DFT results

Task: estimate the r2SCAN result for SnZn5Au6 in P2/m.
Answer: CIELAB lightness 89, a* (CIELAB colour) 1, CIE b* 1 and C* value in CIELAB color space 2